Calculated properties

formula & space group & system & method & remark & result & expt. \\
\hline
6H-SiC & P6$_3$mc, No. 186 & substitutional Ga on the Si site (Ga$_{Si}$) (site 3 of 3), 1 out of 24 & DFT (LDA) & doubtful: it includes the strain energy of another functional's geometry & energy of substitution 2.6 eV & - \\
bcc In & - & (111) slab, 14.3 Å slab & r²SCAN+rVV10 & - & work function Φ 4.1 eV & In (phase not stated): work function = 4.12 eV (polycrystal or average over low-index faces) \\
SnGe & R-3m, No. 166 & (11-20) slab, H-passivated thin film, t = 4.3 Å & DFT-r2SCAN & - & electron affinity χ 3.3 eV & - \\
GaInCu$_2$O$_4$ & P-3m1, No. 164 & - & DFT-PBEsol & - & unit-cell parameter a 3.127 Å; c lattice constant 11.52 Å & - \\
NiAs-type CrSb & - & (11-20) slab, 4.0 Å slab & DFT (LDA) & - & work function Φ 5.3 eV & - \\
Ni & Fm-3m & (111) surface, 18.0 Å film & DFT-PBEsol & - & D(E) averaged from about 0.2 eV below to about 0.2 eV above E$_F$ 1.714 states/eV per atom; spin polarization P close to the Fermi level -80.03 %; maximum spin magnetic moment on a single atom 0.648 Bohr magnetons & - \\
NbTaMgO$_6$ & P-42$_1$m, No. 113 & neutral Nb antisite on the Ta site (Nb$_{Ta}$), 36-atom simulation cell, with respect to the elemental phases & r²SCAN+rVV10 & doubtful: it includes the strain energy of another functional's geometry & E$_f$ 0.7 eV & - \\
Al$_8$MoTi$_3$ & Amm2, No. 38 & neutral Ti antisite on the Al site (Ti$_{Al}$) (next to 8 Al, 2 Mo and 2 Ti), 36-atom simulation cell, with respect to the elemental phases & optB88-vdW & doubtful: it includes the strain energy of another functional's geometry & E$_f$ 0.2 eV & - \\
CdTeMoO$_6$ & P-42$_1$m, No. 113 & 2D sheet, 1-layer slab & r²SCAN+D3(BJ)-ATM & - & energy of cleavage 0.5 J/m² & - \\
MgGeN$_2$ & P3m1, No. 156 & (11-20) slab, 16.0 Å slab & DFT-r2SCAN & - & electron affinity χ 3.8 eV & - \\
β-GaInO$_3$ & - & - & DFT-PBE & doubtful: it includes the strain energy of another functional's geometry & ΔE$_f$ -1.7 eV/atom & - \\
Sn2GeSi & P3m1 & neutral Si vacancy (next to 1 Ge and 3 Sn), 32-atom cell, from the pure elements & DFT-PBEsol & - & E$_f$ 0.9 eV & - \\
Sb$_2$STe$_2$ & P3m1, No. 156 & substitutional P on the S site (P$_{S}$) (site 2 of 3), 1 out of 9 & PET-OMAD-S+D3(BJ) (machine-learned potential) & - & energy of substitution 0.9 eV & - \\
Au2Cu3 & C2/m & (001) surface, 5.6 Å film & PET-OMat-S (machine-learned potential) & - & specific surface energy 1.1 J/m² & Cu0.6Au0.4 (alloy): mean surface energy = 0.93 J/m² (1123 K) \\
SiGe & P3m1 & (11-20) surface, 6.0 Å film, hydrogen-capped & DFT (LDA) & - & electron affinity χ 3.4 eV & - \\
TiSSe & P3m1, No. 156 & 2D sheet, 4-layer stack & DFT (LDA) & - & energy of cleavage 0.3 J/m² & - \\